An O atom (neighbours Ga at 1.89 Å (which has 4 O), Zn at 1.89 Å (3 O), Zn at 2.08 Å (4 O), In at 2.28 Å (5 O); 2.64 Å from the defect) at an O vacancy holding one H (charge +1; as H on metal; the missing O was bonded to 2 In and 1 Zn; nearest metals In at 2.1 Å, In at 2.1 Å, Zn at 2.7 Å, Zn at 3.6 Å and Zn at 3.6 Å) in low-density non-crystalline InGaZnO₄ (mass density 5.53 g/cm³) was studied in LAK on r2SCAN geometries (remark: such values missed their lab check; a learned potential made the glass), where its quadrupole coupling C_Q of ¹⁷O equals 2.15 MHz and its field-gradient asymmetry η equals 0.76.
Within LAK on r2SCAN geometries, an O atom (bonded to 2 In and 2 Zn at 1.96 to 2.30 Å) in amorphous In-Zn-O with In:Zn = 1:5 (defect-free, quenched sample 2) (remark: such values missed their lab check; a learned potential made the glass) is found to have a quadrupole coupling C_Q of ¹⁷O of 1.59 MHz.
Within r2SCAN, an O atom (bonded to 2 In and 1 Ga; 2.65 Å from the defect) at an O vacancy holding one H (charge -1; as H on metal; the missing O was bonded to 3 In and 1 Ga; nearest metals In at 2.0 Å, Ga at 2.1 Å, In at 2.2 Å, In at 2.4 Å and Ga at 3.2 Å) in amorphous In-Ga oxide (In:Ga = 1:1) (remark: such values missed their lab check; a learned potential made the glass; it may ionize in a larger cell; metals trap two of the electrons, and in HSE06 such forms are almost never as stable as charge +1) is found to have a quadrupole coupling C_Q of ¹⁷O of 4.63 MHz and a field-gradient asymmetry η of 0.41.
An O atom (bonded to 2 In and 1 Zn; 3.14 Å from the defect) at an O vacancy (charge 0; the missing O was bonded to 2 In and 1 Zn; nearest metals Zn at 1.7 Å, In at 1.9 Å, In at 2.1 Å, In at 3.3 Å and Zn at 3.5 Å) in amorphous oxide with a metal composition of In:Ga:Zn = 2:1:3 was studied in HSE06 on r2SCAN geometries (remark: such values missed their lab check; a learned potential made the glass; it may ionize in a larger cell), where its quadrupole coupling C_Q of ¹⁷O equals 4.66 MHz.